Relaxed structures from a DFT study of interstitial H near the interface of Hf0.5Zr0.5O2/SiO2 on Si(001)

They can include metastable forms and reference structures, such as a clean host or a free molecule. Learned potentials proposed many of the starting structures, and made any amorphous part.

A periodic cell (H9Hf34O260Si244Zr32, charge -1), relaxed in HSE06:
579
Lattice="10.8885 10.8885 0 -10.8885 10.8885 0 1.0861 -0.355 38.0228" pbc="T T T"
O -2.566 8.102 0.238
O -8.029 13.613 0.175
O 2.859 13.608 0.16
O -2.559 18.995 0.225
Si -1.423 9.254 0.285
Si -6.856 14.741 0.3
Si 4.035 14.732 0.286
Si -1.418 20.15 0.262
Si 1.601 1.724 0.428
Si 2.012 7.044 0.379
Si -6.775 9.385 0.434
Si 4.112 9.381 0.434
Si 1.604 12.601 0.412
Si 2.015 17.934 0.378
Si -3.681 6.958 0.515
Si -3.672 17.849 0.503
Si -1.707 3.565 0.618
Si -3.377 12.681 0.591
Si 7.509 12.67 0.572
Si -1.701 14.455 0.624
Si 0.253 19.034 1.546
Si 0.252 8.139 1.557
Si -8.05 10.941 1.627
Si 2.837 10.937 1.627
Si 3.03 5.459 1.731
Si 5.645 8.184 1.748
Si -2.402 10.9 1.727
Si 8.491 10.899 1.716
Si -5.211 13.672 1.669
Si 5.679 13.663 1.657
Si 3.035 16.342 1.721
Si -2.568 5.374 1.812
Si -5.248 8.188 1.756
Si -2.564 16.268 1.811
Si 0.105 2.759 1.859
Si 0.113 13.639 1.852
Si -1.094 6.787 3.003
Si -9.353 9.532 2.998
Si 1.536 9.53 3.003
Si 7.042 9.567 3.046
Si -6.611 12.267 2.983
Si 4.28 12.264 2.98
Si -1.089 17.682 2.998
Si 1.561 4.156 3.072
Si -6.542 6.795 3.13
Si 4.348 6.8 3.131
Si -3.851 9.567 3.054
Si 1.567 15.04 3.066
Si -1.101 1.29 3.193
Si -3.959 4.099 3.161
Si -1.096 12.178 3.196
Si -3.957 14.996 3.164
Si -2.533 2.705 4.438
Si 0.22 5.486 4.447
Si -7.971 8.19 4.383
Si -2.476 8.162 4.372
Si 2.92 8.19 4.39
Si -5.253 10.916 4.386
Si 5.64 10.914 4.383
Si -7.956 13.628 4.377
Si -2.531 13.596 4.438
Si 2.938 13.627 4.378
Si 0.224 16.375 4.438
Si -2.474 19.053 4.369
Si -5.237 5.464 4.536
Si -10.623 10.837 4.492
Si 0.265 10.834 4.498
Si -5.238 16.357 4.539
Si -1.151 4.09 5.773
Si 4.255 4.083 5.8
Si -3.824 6.834 5.803
Si 1.575 6.845 5.781
Si -6.599 9.544 5.758
Si -1.145 9.496 5.795
Si 4.294 9.545 5.76
Si -9.278 12.262 5.784
Si -3.901 12.252 5.778
Si 1.615 12.261 5.785
Si 6.989 12.251 5.779
Si -1.148 14.982 5.769
Si 4.26 14.97 5.802
Si -3.823 17.727 5.801
Si 1.576 17.735 5.776
Si -1.143 20.389 5.79
Si 0.22 2.73 7.13
Si 2.917 5.474 7.135
Si -5.221 8.194 7.132
Si 5.672 8.195 7.134
Si -2.52 10.887 7.11
Si 8.376 10.89 7.109
Si -5.248 13.62 7.134
Si 0.222 13.621 7.126
Si 5.648 13.62 7.138
Si 2.921 16.368 7.13
Si -2.488 5.45 7.163
Si 0.214 8.158 7.164
Si -7.931 10.91 7.155
Si 2.962 10.91 7.158
Si -2.488 16.342 7.159
Si 0.216 19.053 7.159
Si -1.164 1.369 8.474
Si -3.881 4.086 8.497
Si 1.566 4.117 8.488
Si -6.585 6.817 8.488
Si -1.138 6.809 8.536
Si 4.303 6.814 8.484
Si -9.312 9.537 8.493
Si -3.858 9.55 8.497
Si 1.58 9.532 8.491
Si 7.042 9.552 8.494
Si -6.571 12.271 8.518
Si -1.166 12.255 8.464
Si 4.325 12.271 8.521
Si -3.887 14.977 8.486
Si 1.57 15.013 8.479
Si -1.136 17.704 8.527
Si 2.959 2.788 9.834
Si 0.176 10.873 9.814
Si 11.066 10.878 9.827
Si -2.539 13.603 9.838
Si 2.965 13.687 9.825
Si -2.529 2.717 9.856
Si 0.218 5.445 9.885
Si -5.23 5.454 9.859
Si 5.656 5.453 9.854
Si -7.928 8.194 9.852
Si -2.519 8.18 9.873
Si 2.963 8.187 9.852
Si 8.379 8.185 9.873
Si -5.192 10.917 9.864
Si 5.713 10.917 9.861
Si 0.221 16.344 9.871
Si 1.57 12.279 11.046
Si 1.567 1.389 11.076
Si -1.196 4.096 11.203
Si -3.894 6.823 11.223
Si 1.596 6.827 11.211
Si 6.999 6.824 11.208
Si -6.529 9.544 11.2
Si -1.179 9.546 11.249
Si 4.377 9.536 11.184
Si -1.201 14.989 11.166
Si 1.593 17.724 11.206
Si 4.324 4.112 11.262
Si 9.715 9.549 11.262
Si -3.859 12.256 11.273
Si 7.038 12.255 11.284
Si 4.325 15.005 11.265
Si 0.182 2.665 12.439
Si -7.915 10.986 12.407
Si 2.993 10.995 12.361
Si 0.17 13.556 12.39
Si -2.542 5.477 12.585
Si 2.979 5.524 12.599
Si -5.204 8.189 12.635
Si 0.224 8.184 12.56
Si 5.7 8.182 12.629
Si -5.201 13.631 12.649
Si -2.535 16.363 12.557
Si 2.973 16.424 12.592
Si 0.233 19.075 12.573
Si -2.554 10.859 12.678
Si 8.341 10.86 12.698
Si 5.688 13.629 12.652
Si 1.539 4.064 13.707
Si 1.69 9.625 13.681
Si 1.523 14.946 13.656
Si -9.214 9.617 13.752
Si -1.148 6.843 13.936
Si -6.603 12.227 13.926
Si -1.102 12.235 13.887
Si 4.284 12.214 13.911
Si 9.794 12.221 13.932
Si -1.149 17.719 13.916
Si 4.279 6.913 14.045
Si -3.854 15.022 14.006
Si 7.016 15.017 14.03
Si -6.639 6.937 14.054
Si -3.877 9.496 14.142
Si 7.015 9.488 14.149
Si 2.616 13.436 15.019
Si 0.058 16.079 15.039
Si 2.632 2.548 15.072
Si 0.052 5.201 15.067
Si 0.573 11.099 15.081
Si 0.573 0.202 15.173
Si -2.155 2.976 15.197
Si -7.594 8.807 15.228
Si 3.282 8.775 15.159
Si -5.776 10.428 15.221
Si 5.095 10.408 15.213
Si -2.151 13.867 15.18
Si -5.038 5.776 15.313
Si 5.891 5.762 15.322
Si -2.648 7.869 15.473
Si 8.264 7.862 15.468
O 1.574 1.418 15.581
O 1.565 12.306 15.561
O -1.031 14.982 15.638
O -1.045 4.103 15.651
O -3.823 6.777 15.724
O 7.086 6.779 15.76
H 0.857 16.699 16.116
H 0.826 5.818 16.163
O 3.03 14.324 16.316
O 3.039 3.347 16.42
O 0.278 10.231 16.438
O -2.703 13.106 16.511
O 8.208 13.098 16.537
O 2.45 8.621 16.589
H 5.361 10.832 16.616
H -5.49 10.853 16.621
O 0.355 21.185 16.588
O 5.212 5.338 16.731
O -8.349 8.725 16.709
O 5.144 16.333 16.739
O -1.937 19.014 16.94
O -2.036 8.111 16.983
Si 1.253 9.359 17.416
Si 1.331 20.311 17.569
Si 2.597 14.335 17.876
O 6.52 14.484 17.882
Si 2.595 3.42 17.976
O -0.87 5.961 18.026
Si -2.971 13.6 18.033
Si 7.897 13.645 18.031
O -4.406 14.348 17.997
O -0.804 16.857 17.979
O 1.088 4.055 18.098
O 0.308 8.285 18.146
O 1.098 14.954 18.061
Si 5.346 15.56 18.136
Si -1.123 7.549 18.216
Si -5.523 15.506 18.163
Si -1.056 18.442 18.197
O 0.382 19.18 18.217
O 2.633 12.812 18.365
O -1.633 14.429 18.448
O -1.63 3.519 18.502
O 1.932 10.295 18.528
O 2.641 1.945 18.602
O 3.858 4.216 18.628
O 3.853 15.088 18.594
Si -0.362 15.438 18.638
Si -0.37 4.551 18.678
O -8.893 10.313 18.742
O -3.208 12.358 19.006
O 7.486 12.459 19.014
O -4.941 5.582 19.327
O 5.995 5.56 19.311
Si 2.046 11.683 19.333
H 2.189 7.231 19.513
Si -8.816 11.702 19.592
O -1.811 18.671 19.627
O -1.811 7.843 19.678
O 0.562 12.197 19.785
O 0.557 1.287 19.951
O -4.132 10.106 20.016
O 6.705 10.131 19.98
O -0.152 4.794 20.246
O -0.171 15.638 20.218
Si -3.241 11.444 20.331
Si 7.523 11.49 20.298
O 9.109 11.229 20.549
O -1.661 11.101 20.617
O 2.975 11.502 20.622
O 4.194 8.193 20.699
Si -4.485 5.232 20.849
Si 2.858 7.281 20.815
O -7.951 11.576 20.938
Si -4.51 16.116 20.858
Si -0.494 1.086 21.137
O -3.041 4.58 21.117
Si -0.352 11.914 21.073
O -3.064 15.448 21.113
O 3.199 5.742 21.211
Hf 5.966 8.811 21.232
Si -1.644 18.906 21.235
Si -1.648 8.061 21.288
Hf -4.845 8.849 21.341
O -4.484 6.714 21.525
O 6.359 6.698 21.548
O -5.628 15.116 21.488
O 5.305 15.082 21.476
O -0.473 19.874 21.61
O -0.452 8.964 21.732
O -3.761 12.142 21.673
O 6.974 12.143 21.665
O 3.291 16.694 21.718
Zr -1.179 15.385 21.838
Zr -1.143 4.529 21.882
O -0.758 13.275 21.928
O -0.826 2.479 21.962
O 1.91 7.87 21.97
O -6.695 8.281 21.951
O 7.895 8.563 22.002
O 2.815 14.099 22.045
Si 3.811 4.562 22.097
O -1.551 6.636 22.094
O -2.995 8.629 22.087
O -1.511 17.494 22.081
O 0.561 11.225 22.246
Si 3.886 15.27 22.191
O 1.611 18.654 22.176
O 2.856 3.271 22.263
O 0.143 0.331 22.42
Si 3.06 18.119 22.421
Hf 2.877 11.989 22.519
O -5.431 10.306 22.602
O 5.531 10.008 22.755
Hf -7.723 12.05 22.87
Zr 0.977 9.15 23.078
O 0.428 4.898 23.212
O 0.38 15.728 23.176
Zr 0.733 20.17 23.156
O -8.256 10.047 23.349
O 2.799 10.086 23.309
Zr -3.282 6.693 23.397
Zr 7.579 6.755 23.363
Hf 6.527 11.717 23.537
O 4.618 12.483 23.479
Hf -4.326 11.815 23.567
O -5.975 12.892 23.604
O 3.722 5.002 23.702
O 1.595 1.922 23.784
O 1.599 12.848 23.8
O -4.446 16.032 23.803
O -4.421 5.066 23.865
O 3.871 15.402 23.867
Hf -0.445 1.601 24.033
O -2.007 4.94 23.968
Hf -0.423 12.53 23.985
O -2.486 12.963 24.019
O -2.048 15.826 23.96
O -5.002 7.646 24.095
O 8.437 12.851 24.077
O 3.365 18.083 24.083
Hf 1.911 3.938 24.216
O 5.953 7.724 24.177
Zr -6.417 9.238 24.152
Hf 1.832 14.818 24.231
O 3.476 7.571 24.519
Zr 4.432 9.361 24.485
O 0.679 7.884 24.666
O 0.607 18.766 24.692
Zr -0.412 6.088 24.812
O -2.11 7.494 24.836
O 10.641 10.67 24.831
O -0.201 10.752 24.765
Zr -0.477 16.966 24.765
O -2.105 18.397 24.842
O -4.648 10.187 24.912
Hf 5.003 6.067 24.977
Zr -3.417 14.598 24.99
Zr 7.495 14.571 25.049
Hf 5.023 16.829 25.045
O 6.208 10.357 25.222
O -7.172 11.345 25.202
O 6.355 12.91 25.188
O 0.124 3.166 25.317
O 0.082 14.021 25.314
O 3.609 11.154 25.449
O 1.378 16.428 25.487
O 1.425 5.578 25.573
O -4.322 12.591 25.601
Zr 4.386 13.058 25.608
O -5.328 14.975 25.825
O 2.745 3.1 25.925
O -7.22 8.807 26.033
O 2.656 14.016 25.967
Hf 2.245 7.423 26.118
Zr -6.29 13.152 26.053
O 5.552 15.04 26.072
Hf 2.134 18.249 26.073
O 6.768 6.188 26.327
O -4.174 6.372 26.339
O 3.816 6.043 26.642
O 3.906 8.9 26.583
O -2.193 9.768 26.558
O 3.742 16.996 26.579
O -1.094 6.033 26.68
O 8.559 9.788 26.741
O -1.072 16.869 26.655
Hf 8.336 7.535 26.839
Hf -2.558 7.645 26.837
Hf -0.265 10.509 26.803
Zr -4.015 10.652 26.77
Hf 10.475 10.471 26.854
O -2.926 14.581 26.923
O 1.227 20.036 26.948
O 1.466 0.827 26.97
O -2.936 3.754 26.977
O 1.317 9.168 27.009
Zr -7.873 10.485 26.954
O -0.945 1.516 27.105
O 1.517 11.727 27.077
O -0.915 12.401 27.108
Hf 0.93 2.755 27.169
Zr 6.659 10.439 27.163
Hf 0.929 13.646 27.217
Zr 3.149 10.56 27.341
O 4.776 12.098 27.408
O -6.08 11.554 27.47
O 6.646 8.497 27.67
O -4.31 8.845 27.658
Zr -4.42 15.708 27.831
Zr -4.407 5.037 27.888
O -5.879 14.127 28.097
O 1.861 17.781 28.112
O -0.942 18.772 28.141
O 1.918 6.94 28.223
O -0.955 7.915 28.154
O -0.495 3.936 28.279
O -3.542 11.947 28.263
O 7.252 12.032 28.296
O -0.514 14.811 28.287
O 2.272 3.717 28.408
Hf -2.027 13.39 28.436
Hf 8.87 13.423 28.442
O 2.248 14.66 28.438
Zr 3.229 5.486 28.537
O -2.889 6.221 28.597
O 4.875 14.762 28.602
Zr 3.339 16.409 28.588
O -2.888 16.958 28.59
Hf -0.969 5.869 28.835
Hf -0.952 16.736 28.842
O -5.712 6.5 28.897
O -8.107 9.676 28.95
O -0.342 10.371 28.922
O 5.17 6.155 28.974
O 10.582 10.333 28.953
Zr 0.711 8.544 29.122
O 5.151 10.102 29.062
Zr 0.802 19.405 29.052
Zr 5.605 13.031 29.157
O 2.485 9.805 29.265
Zr -5.233 12.603 29.293
Hf 5.748 8.058 29.416
O 0.876 1.866 29.495
Hf -5.092 8.371 29.48
O 0.903 12.777 29.512
O -3.651 14.305 29.461
O 7.291 14.414 29.458
O -5.464 10.468 29.833
O -7.164 12.352 29.955
O 3.848 12.354 29.953
O 0.136 6.894 30.236
O 0.173 17.827 30.22
Hf 2.352 2.907 30.313
O -1.674 12.771 30.344
O 9.209 12.774 30.343
Hf 2.37 13.823 30.302
O 2.944 5.009 30.466
O -3.511 8.185 30.514
O 7.339 8.185 30.456
O 2.905 15.988 30.479
Hf -7.328 10.336 30.61
Hf 3.723 10.348 30.6
Zr -0.046 11.377 30.665
Zr 10.853 11.374 30.664
O -1.362 4.646 30.85
O -1.351 15.538 30.84
O -6.48 8.467 30.991
O 4.537 8.499 31.007
O 0.6 9.343 31.048
O 0.913 20.255 30.973
O -5.09 13.416 31.329
O 5.844 13.438 31.307
Zr -3.004 14.133 31.455
Zr 7.902 14.141 31.479
O 2.018 11.703 31.648
O 1.978 0.847 31.704
O 1.043 3.671 31.739
O 1.063 14.574 31.736
Si 7.698 8.426 32.005
Si -0.321 4.472 32.058
Si -3.195 8.407 32.074
Si -0.311 15.372 32.052
O 3.458 3.327 32.217
O -3.804 4.958 32.195
O 3.494 14.236 32.171
O -3.795 15.845 32.171
Hf 0.274 18.744 32.212
O 2.404 7.198 32.315
Hf 0.201 7.816 32.269
O 7.431 9.985 32.344
O -1.716 18.8 32.267
O -1.773 7.784 32.389
O -3.383 9.967 32.412
O 9.851 11.017 32.383
O -1.004 11.12 32.435
O 2.394 18.092 32.357
Zr 2.495 5.158 32.541
Si -6.069 13.475 32.626
Si 4.843 13.482 32.591
Zr 2.506 16.066 32.555
O 0.338 5.771 32.739
O -3.139 12.621 32.723
O 7.77 12.612 32.727
O 0.331 16.694 32.709
O -7.677 9.831 32.799
O 3.247 9.821 32.751
O -4.418 7.62 32.9
O 6.537 7.61 32.882
O 4.308 11.977 32.941
Hf 4.057 7.926 33.047
Hf -6.822 7.95 33.037
Si 8.372 11.149 33.002
Si -2.49 11.183 33.033
Si 2.784 11.347 33.046
O -6.605 11.988 33.026
O 4.766 5.96 33.059
Si -8.121 11.359 33.096
O 4.735 16.833 33.06
O -1.114 3.564 33.178
Si -4.512 5.956 33.211
Si 6.412 5.959 33.199
O -1.092 14.465 33.179
O 5.438 14.186 33.937
O 0.293 8.697 34.049
O -5.462 14.207 33.954
O 0.307 19.593 34.017
O 1.937 0.781 34.412
O 1.969 11.661 34.37
O 2.453 5.229 34.505
O 2.435 16.111 34.52
O -3.705 5.85 34.626
O 8.21 10.94 34.622
O -3.67 16.72 34.611
O -2.665 10.981 34.651
Si -0.901 3.418 34.829
Si -0.883 14.314 34.826
O 3.411 7.642 34.91
O 3.432 18.523 34.911
O 0.625 2.876 35.19
O 0.635 13.74 35.181
O -1.607 18.339 35.349
O 3.483 2.546 35.449
O -1.272 4.883 35.393
O -1.619 7.443 35.382
O -2.082 13.398 35.367
O 3.495 13.414 35.424
O 8.808 13.36 35.356
O -1.227 15.785 35.393
Si 1.961 1.947 35.543
Si 2.454 6.472 35.533
Si -0.13 8.124 35.48
Si 1.974 12.814 35.519
Si -5.783 13.701 35.48
Si 5.115 13.678 35.463
Si 2.461 17.368 35.532
Si -0.119 19.028 35.45
Si -2.405 6.045 35.586
O 6.2 12.459 35.627
Si -2.374 16.935 35.573
Si 7.806 12.115 35.651
Si -3.082 12.153 35.671
O -4.69 12.489 35.65
O 0.96 17.894 35.846
O 0.947 6.979 35.85
O -0.078 9.213 36.717
O -5.463 14.71 36.724
O 5.438 14.686 36.708
O -0.084 20.115 36.693
O 1.88 1.253 37.007
O 2.893 5.905 36.995
O 1.898 12.115 36.983
O 2.892 16.797 36.996
O -3.02 5.984 37.089
O -2.998 16.877 37.073
H -5.041 9.601 37.247
H 5.841 9.599 37.246
O -2.735 11.688 37.17
O 8.152 11.661 37.155
H -0.139 3.645 37.316
H -0.138 14.524 37.317
O -6.775 7.901 37.991
O 4.109 7.9 37.989
